Calculated properties

Compound & Symmetry & System & Functional & Remark & Result \\
\hline
RhPt$_{2}$Ni & P3m1 & - & r²SCAN & - & ΔH$_{f}$ 0.01 eV atom⁻¹ \\
Fe5Co2Pt2Pd & P4/mmm & - & PET-OMat-S (machine-learned potential) & - & atomic volume 13.0 Å³ per atom \\
Mg$_{2}$CdZnS$_{4}$ & I-42m & +2.4% biaxial strain in the (001) plane, other dimensions held & PBE & - & average nearest-neighbor distance ⟨d$_{NN}$⟩ 2.456 Å; shortest Cd–neighbor distance in the first coordination shell 2.608 Å; maximum first-shell Cd–neighbour separation r$_{max}$ 2.608 Å \\
ZrTiS$_{4}$ & P-4m2 & at 12 GPa & LDA & - & atomic volume 16.8 Å³ per atom \\
La$_{2}$CoHfO$_{6}$ & Fm-3m & - & PBE & not the ground state & atomic volume 13.2 Å³ per atom \\
ZrTi3Si2Ge2 & Pm & -1.6% biaxial strain in the (010) plane & r²SCAN & - & DOS near E$_{F}$ (about ±0.2 eV) 0.393 states/eV per atom; E(ε) − E(0) 7.575 meV/atom; mean biaxial stress (tension positive) -4.687 GPa \\
SrLa$_{2}$Fe$_{2}$O$_{7}$ & I4mm & - & r²SCAN & - & total magnetic moment per atom 0.00 μB per atom \\
HfZrSe4 & P21/m & - & HSE06@PBE & - & calculated minimum vertical band gap 1.538 eV \\